First-principles data

We ran r²SCAN on Pu3Co intermetallic (space group #63) and found that its L* value is 82, its CIE 1976 a* coordinate is 1, its CIE b* is 2 and its C*ab is 2.
When SrScPt2In intermetallic (space group #119) is calculated with r²SCAN, the L* value is 72, the CIE 1976 a* coordinate is 5, the CIE b* is 5 and the C*ab is 7.
When potassium sodium iridium fluoride (K2NaIrF6) (space group #87) is calculated with r²SCAN, the calculated minimum direct band gap with spin-orbit coupling is 2.67 eV.
When Al2ZnPt2RhZr3 (space group #38) is calculated with r²SCAN, the worst-axis ρ0λ is 37.8 ×10⁻¹⁶ Ω m².